r2SCAN with hybrid band edges gives an a-Si$_{2}$Ta$_{2}$O$_{9}$/1L-MoS$_{2}$ stack (remark: a learned potential made the glass; this method failed its lab check) a CBO (insulator minus the semiconductor) of 1.245 eV and a VBO (barrier for holes from the semiconductor into the insulator) of 3.424 eV. r2SCAN with HSE06 band edges predicts that RhSi in contact with Ge(001) has an electron barrier height of 0.64 eV and a hole barrier height of 0.02 eV. r2SCAN+rVV10 with HSE06 band edges gives cubic NiAl(110) on top of rhombohedral CuGaO$_{2}$(01$\bar{1}$2) (remark: this method failed a lab check: a barrier's change between two metals on one substrate) an electron barrier height of 0.89 eV and a hole barrier height of 1.55 eV. r²SCAN gives crystalline NbWC2 on amorphous HfO2 (remark: a learned potential made the glass) a Φ$_{m}$ of the separated electrode of 3.883 eV and an unrelaxed interfacial separation energy per unit area of 1.734 J/m².